With r²SCAN, we obtain for SrCu2Ga (R-3m) (r2SCAN structure) a (ρ₀λ)_a, constant mean free path of 8.96 ×10⁻¹⁶ Ω m², a c-axis ρ₀λ figure of merit in the constant-mean-free-path approximation of 48.3 ×10⁻¹⁶ Ω m² and a resistivity times electron mean free path (same λ for all states, from the directional mean of the conductivity) of 12.3 ×10⁻¹⁶ Ω m².
With GGA-PBEsol, we obtain for La$_{3}$Ga$_{4}$Cl (No. 140) (r2SCAN-relaxed structure) a (ρ₀λ)_a, constant mean free path of 36.6 ×10⁻¹⁶ Ω m², a c-axis ρ₀λ figure of merit in the constant-mean-free-path approximation of 24.6 ×10⁻¹⁶ Ω m² and a resistivity times electron mean free path (same λ for all states, from the directional mean of the conductivity) of 31.5 ×10⁻¹⁶ Ω m².
With LAK, we obtain for TaMo$_{2}$B$_{2}$ (No. 127) (r2SCAN-relaxed structure) a (ρ₀λ)_a, constant mean free path of 10.4 ×10⁻¹⁶ Ω m², a c-axis ρ₀λ figure of merit in the constant-mean-free-path approximation of 10.5 ×10⁻¹⁶ Ω m² and a resistivity times electron mean free path (same λ for all states, from the directional mean of the conductivity) of 10.4 ×10⁻¹⁶ Ω m².
With r²SCAN, we obtain for Pd$_{3}$TlH (No. 221) (r2SCAN-relaxed structure) a product of bulk resistivity and electron mean free path, ρ₀λ, for constant mean free path of 48.7 ×10⁻¹⁶ Ω m².
With GGA-PBEsol, we obtain for Pd$_{3}$S (No. 63) (r2SCAN-optimized geometry with lattice parameters b < c < a) a (ρ₀λ)_a, constant mean free path of 19.7 ×10⁻¹⁶ Ω m², a ρλ along the b axis at constant λ of 36.1 ×10⁻¹⁶ Ω m², a c-axis ρ₀λ figure of merit in the constant-mean-free-path approximation of 35.3 ×10⁻¹⁶ Ω m² and a resistivity times electron mean free path (same λ for all states, from the directional mean of the conductivity) of 28.1 ×10⁻¹⁶ Ω m².
With GGA-PBEsol, we obtain for ScCu2Si2 (I4/mmm) (r2SCAN structure) a (ρ₀λ)_a, constant mean free path of 18.2 ×10⁻¹⁶ Ω m², a c-axis ρ₀λ figure of merit in the constant-mean-free-path approximation of 18.2 ×10⁻¹⁶ Ω m² and a resistivity times electron mean free path (same λ for all states, from the directional mean of the conductivity) of 18.2 ×10⁻¹⁶ Ω m².
Calculations on Zr$_{7}$As$_{4}$ (No. 12) (r2SCAN-optimized geometry with lattice parameters b < c < a) with r²SCAN + SOC yield a resistivity times electron mean free path (same λ for all states, from the directional mean of the conductivity) of 28.9 ×10⁻¹⁶ Ω m².
With HSE06, we obtain for LaRh3B2 (P6/mmm) (r2SCAN structure) a (ρ₀λ)_a, constant mean free path of 23.0 ×10⁻¹⁶ Ω m², a c-axis ρ₀λ figure of merit in the constant-mean-free-path approximation of 5.38 ×10⁻¹⁶ Ω m² and a resistivity times electron mean free path (same λ for all states, from the directional mean of the conductivity) of 11.0 ×10⁻¹⁶ Ω m².
With r²SCAN + SOC, we obtain for CaCu5-type SrPt$_{5}$ (r2SCAN-relaxed structure) a (ρ₀λ)_a, constant mean free path of 17.6 ×10⁻¹⁶ Ω m², a c-axis ρ₀λ figure of merit in the constant-mean-free-path approximation of 11.6 ×10⁻¹⁶ Ω m² and a resistivity times electron mean free path (same λ for all states, from the directional mean of the conductivity) of 15.0 ×10⁻¹⁶ Ω m².
Calculations on Nb$_{3}$AsTe$_{3}$ (No. 176) (r2SCAN-relaxed structure) with LAK yield a (ρ₀λ)_a, constant mean free path of 91.5 ×10⁻¹⁶ Ω m², a c-axis ρ₀λ figure of merit in the constant-mean-free-path approximation of 29.2 ×10⁻¹⁶ Ω m² and a resistivity times electron mean free path (same λ for all states, from the directional mean of the conductivity) of 53.5 ×10⁻¹⁶ Ω m².
With r²SCAN + SOC, we obtain for fluorite-type platinum dialuminide (r2SCAN-relaxed structure) a product of bulk resistivity and electron mean free path, ρ₀λ, for constant mean free path of 8.59 ×10⁻¹⁶ Ω m².
Calculations on RbHg$_{2}$ (No. 74) (r2SCAN-relaxed structure, a < b < c) with r²SCAN yield a (ρ₀λ)_a, constant mean free path of 20.1 ×10⁻¹⁶ Ω m², a ρλ along the b axis at constant λ of 19.7 ×10⁻¹⁶ Ω m², a c-axis ρ₀λ figure of merit in the constant-mean-free-path approximation of 27.8 ×10⁻¹⁶ Ω m² and a resistivity times electron mean free path (same λ for all states, from the directional mean of the conductivity) of 22.0 ×10⁻¹⁶ Ω m².
Calculations on Li$_{2}$Pd (No. 191) with LAK (remark: not checked against measurements; the lattice has imaginary phonons at 295 K in one or more functionals) yield a (ρ₀λ)_a, constant mean free path of 19.3 ×10⁻¹⁶ Ω m², a c-axis ρ₀λ figure of merit in the constant-mean-free-path approximation of 7.37 ×10⁻¹⁶ Ω m² and a (ρ₀λ)_avg, average over transport directions, constant mean free path of 12.5 ×10⁻¹⁶ Ω m².
Calculations on YCoSi$_{2}$ (No. 63) (r2SCAN-optimized geometry with lattice parameters c < a < b) with LAK yield a (ρ₀λ)_a, constant mean free path of 11.2 ×10⁻¹⁶ Ω m², a ρλ along the b axis at constant λ of 34.4 ×10⁻¹⁶ Ω m², a c-axis ρ₀λ figure of merit in the constant-mean-free-path approximation of 8.70 ×10⁻¹⁶ Ω m² and a resistivity times electron mean free path (same λ for all states, from the directional mean of the conductivity) of 12.9 ×10⁻¹⁶ Ω m².
With r²SCAN, we obtain for MgCo$_{6}$Ge$_{6}$ (No. 191) (r2SCAN-relaxed structure) a (ρ₀λ)_a, constant mean free path of 55.4 ×10⁻¹⁶ Ω m², a c-axis ρ₀λ figure of merit in the constant-mean-free-path approximation of 6.87 ×10⁻¹⁶ Ω m² and a resistivity times electron mean free path (same λ for all states, from the directional mean of the conductivity) of 16.5 ×10⁻¹⁶ Ω m².
Calculations on Hf3Nb2Ga3 (P63/mcm) (r2SCAN structure) with r²SCAN yield a (ρ₀λ)_a, constant mean free path of 34.6 ×10⁻¹⁶ Ω m², a c-axis ρ₀λ figure of merit in the constant-mean-free-path approximation of 26.1 ×10⁻¹⁶ Ω m² and a resistivity times electron mean free path (same λ for all states, from the directional mean of the conductivity) of 31.2 ×10⁻¹⁶ Ω m².
Calculations on lanthanum molybdenum sulfide (No. 148) (r2SCAN-relaxed structure) with r²SCAN + SOC yield a (ρ₀λ)_a, constant mean free path of 89.2 ×10⁻¹⁶ Ω m², a c-axis ρ₀λ figure of merit in the constant-mean-free-path approximation of 26.6 ×10⁻¹⁶ Ω m² and a resistivity times electron mean free path (same λ for all states, from the directional mean of the conductivity) of 49.9 ×10⁻¹⁶ Ω m².
With TASK, we obtain for Li$_{2}$RhAl (No. 216) (remark: not checked against measurements) a product of bulk resistivity and electron mean free path, ρ₀λ, for constant mean free path of 9.75 ×10⁻¹⁶ Ω m².
Calculations on C15 ScIr$_{2}$ (No. 227) (r2SCAN-relaxed structure) with GGA-PBEsol (remark: the lattice has imaginary phonons at 295 K in one or more functionals) yield a product of bulk resistivity and electron mean free path, ρ₀λ, for constant mean free path of 19.8 ×10⁻¹⁶ Ω m².
Calculations on LuIr$_{3}$B$_{2}$ (No. 191) (r2SCAN-relaxed structure) with LAK yield a (ρ₀λ)_a, constant mean free path of 24.7 ×10⁻¹⁶ Ω m², a c-axis ρ₀λ figure of merit in the constant-mean-free-path approximation of 9.94 ×10⁻¹⁶ Ω m² and a resistivity times electron mean free path (same λ for all states, from the directional mean of the conductivity) of 16.5 ×10⁻¹⁶ Ω m².
With r²SCAN, we obtain for ordered Mg$_{0.5}$Zn$_{0.5}$Ag (No. 225) (r2SCAN-relaxed structure) a product of bulk resistivity and electron mean free path, ρ₀λ, for constant mean free path of 8.81 ×10⁻¹⁶ Ω m².
Calculations on Rb$_{4}$Au$_{7}$Sn$_{2}$ (No. 166) (r2SCAN-relaxed structure) with r²SCAN + SOC yield a (ρ₀λ)_a, constant mean free path of 59.4 ×10⁻¹⁶ Ω m², a c-axis ρ₀λ figure of merit in the constant-mean-free-path approximation of 34.4 ×10⁻¹⁶ Ω m² and a resistivity times electron mean free path (same λ for all states, from the directional mean of the conductivity) of 47.8 ×10⁻¹⁶ Ω m².
Calculations on rock salt lanthanum antimonide (r2SCAN-relaxed structure) with GGA-PBEsol (remark: without dispersion, so weakly bound layers or chains may lie too far apart) yield a product of bulk resistivity and electron mean free path, ρ₀λ, for constant mean free path of 119 ×10⁻¹⁶ Ω m².
With LAK, we obtain for Na$_{2}$Ca$_{2}$Ta$_{3}$O$_{10}$ (No. 139) (r2SCAN-relaxed structure) a (ρ₀λ)_a, constant mean free path of 33.4 ×10⁻¹⁶ Ω m², a c-axis ρ₀λ figure of merit in the constant-mean-free-path approximation of 66600 ×10⁻¹⁶ Ω m² and a resistivity times electron mean free path (same λ for all states, from the directional mean of the conductivity) of 50.0 ×10⁻¹⁶ Ω m².
Calculations on L12 LuPt$_{3}$ (r2SCAN-relaxed structure) with LAK yield a product of bulk resistivity and electron mean free path, ρ₀λ, for constant mean free path of 10.4 ×10⁻¹⁶ Ω m².
Calculations on hafnium diantimonide (No. 129) (r2SCAN-relaxed structure) with GGA-PBEsol yield a (ρ₀λ)_a, constant mean free path of 14.2 ×10⁻¹⁶ Ω m², a c-axis ρ₀λ figure of merit in the constant-mean-free-path approximation of 47.4 ×10⁻¹⁶ Ω m² and a resistivity times electron mean free path (same λ for all states, from the directional mean of the conductivity) of 18.5 ×10⁻¹⁶ Ω m².
Calculations on La$_{3}$RuI$_{3}$ (No. 11) (r2SCAN-relaxed structure, b < a < c) with r²SCAN (remark: without dispersion, so weakly bound layers or chains may lie too far apart; its Fermi surface is small, so slight doping could change this greatly; it has a gap, or nearly one, in some functional, so may be no metal) yield a resistivity times electron mean free path (same λ for all states, from the directional mean of the conductivity) of 222 ×10⁻¹⁶ Ω m².
Calculations on D022 Al$_{3}$Hf (D0₂₂ phase) with HSE06 (remark: not checked against measurements) yield a (ρ₀λ)_a, constant mean free path of 14.9 ×10⁻¹⁶ Ω m², a c-axis ρ₀λ figure of merit in the constant-mean-free-path approximation of 16.3 ×10⁻¹⁶ Ω m² and a (ρ₀λ)_avg, average over transport directions, constant mean free path of 15.3 ×10⁻¹⁶ Ω m².
With LAK, we obtain for Cs$_{7}$O (No. 187) (r2SCAN-relaxed structure) a (ρ₀λ)_a, constant mean free path of 73.8 ×10⁻¹⁶ Ω m², a c-axis ρ₀λ figure of merit in the constant-mean-free-path approximation of 72.6 ×10⁻¹⁶ Ω m² and a resistivity times electron mean free path (same λ for all states, from the directional mean of the conductivity) of 73.4 ×10⁻¹⁶ Ω m².
Calculations on Li$_{2}$PtIn (No. 216) (r2SCAN-relaxed structure) with GGA-PBEsol yield a product of bulk resistivity and electron mean free path, ρ₀λ, for constant mean free path of 9.45 ×10⁻¹⁶ Ω m².
With HSE06, we obtain for B20 rhodium silicide (No. 198) (remark: not checked against measurements) a product of bulk resistivity and electron mean free path, ρ₀λ, for constant mean free path of 93.4 ×10⁻¹⁶ Ω m².
Calculations on BaPt$_{2}$Ga$_{2}$ (No. 14) (r2SCAN-optimized geometry with lattice parameters b < c < a) with GGA-PBEsol yield a resistivity times electron mean free path (same λ for all states, from the directional mean of the conductivity) of 29.5 ×10⁻¹⁶ Ω m².